Simulation summary

formula & space group & case & method & remark & result & experimental value \\
\hline
ZrBeSi & P63/mmc & -0.75% biaxial strain in the (10-10) plane & CHGNet 0.3.0 (machine-learned potential) & - & E(ε) − E(0) 0.848 meV per atom; average in-plane stress (σ$_{xx}$ + σ$_{yy}$)/2 (tensile > 0) -1.264 GPa & - \\
Pb3Ge2Si & P3m1 & at 1 GPa & GGA-PBE & - & cell volume per atom 31.8 Å^3/atom & - \\
artroeite (AlF$_{3}$H$_{2}$O$_{2}$Pb) & - & +2.4% biaxial strain in (001), no Poisson relaxation & HSE06@PBE & - & computed band gap E$_{g}$ 5.84 eV & - \\
KYS2 & R-3m & +1.5% uniaxial strain along [11-20] & LAK & doubtful & electron band mass 0.59 m_e & - \\
AlC$_{3}$Mo$_{4}$ & P6$_{3}$/mmc & - & PET-OMat-S (machine-learned potential) & - & formation enthalpy -0.08 eV/atom & - \\
AuBa$_{2}$SbTe$_{4}$ & Pmmm & - & LAK & doubtful & density of states within about 0.2 eV of the Fermi energy 0.241 states/eV per atom & - \\
S$_{3}$SeSnTi & P3m1 & - & PBE+D3(BJ) & without LO-TO splitting & highest optical phonon frequency at Γ 364 cm⁻¹ & - \\
hexagonal ordered InGa0.5Al0.5S3 & No. 187 & - & r²SCAN & - & computed band gap E$_{g}$ 0.86 eV & - \\
Al$_{3}$As$_{3}$In$_{2}$P$_{2}$ & Cm & [001] axis strained uniaxially by +0.8% & GGA-PBE & - & E(ε) − E(0) 0.545 meV per atom; axial stress under uniaxial loading (tensile positive) 0.902 GPa & - \\
AlPt3 & Pm-3m & on the lattice of FePt3 & GGA-PBEsol & - & min. optical phonon freq. at Γ (imag. as negative) 107.6 cm⁻¹ & - \\
NbO$_{5}$Ta & Pmm2 & - & r²SCAN & - & cell volume per atom 13.9 Å^3/atom & - \\
Ge$_{3}$Ni$_{2}$Pt$_{2}$Si & Pm & [001] axis strained uniaxially by +0.5% & MACE-MPA-0 (machine-learned potential) & - & cell volume per atom 15.0 Å^3/atom & - \\
GaInN$_{3}$Y & P3m1 & - & GGA-PBEsol & - & static dielectric constant 87.9 & - \\
Ti2CoCu & P4/mmm & - & GGA-PBE & - & density of states within about 0.2 eV of the Fermi energy 1.156 states/eV per atom; average band velocity magnitude at E$_{F}$ 2.744 10⁵ m/s & - \\
wurtzite CuCl & P63mc & +0.5% biaxial strain in the (0001) plane & GW (G0W0@LDA) & - & computed minimum direct energy gap 1.554 eV & unstrained CuCl (F-43m): band gap = 3.4 eV (0 K) \\
Ni$_{3}$PSi$_{5}$ & P3m1 & - & GGA-PBEsol & - & ρ$_{calc}$ 4.856 g cm⁻³; average nearest-neighbor distance 2.329 Å; lattice parameter along the a axis 3.808 Å; unit-cell edge length c 9.460 Å; average nearest-neighbor distance at the 10-coordinate P site 2.585 Å & - \\